Ti2MoS4Se2 in P-6m2, no. 187; LDA; mean density of states in a window of roughly ±0.2 eV centred on EF 0.460 states/eV per atom
ZnCdPb2P3As in P1; SG4; mean density of states in a window of roughly ±0.2 eV centred on EF 0.040 states/eV per atom